Simulation summary

Within r2SCAN, FeCo$_2$CSn (space group No. 123) is found to have a near-Fermi-level density of states (DOS, window half-width ≈ 0.2 eV) of 0.430 states/eV per atom, a spin polarisation near the Fermi level of -9.87 % and a max. atomic spin moment m$_s$ of 2.001 Bohr magnetons.
Within PBE, intermetallic NiGa$_4$ (space group No. 139) is found to have a near-Fermi-level density of states (DOS, window half-width ≈ 0.2 eV) of 0.439 states/eV per atom.
intermetallic AlNi (space group No. 166) was studied in r2SCAN, where its near-Fermi-level density of states (DOS, window half-width ≈ 0.2 eV) equals 0.376 states/eV per atom and its average band velocity magnitude at E$_F$ equals 6.687 10⁵ m/s.
Within PBE, intermetallic CrGa$_4$ (space group No. 71) (in the MoGa$_4$ lattice) (remark: doubtful) is found to have a near-Fermi-level density of states (DOS, window half-width ≈ 0.2 eV) of 0.532 states/eV per atom and a max. atomic spin moment m$_s$ of 2.153 Bohr magnetons.